Computed values

According to r²SCAN, NiCu17P9 in No. 119 has a net magnetic moment of 0.0 μB per atom.
At the r²SCAN level, MoRe7Al4 in P4mm shows a net magnetic moment of 0.0 μB per atom.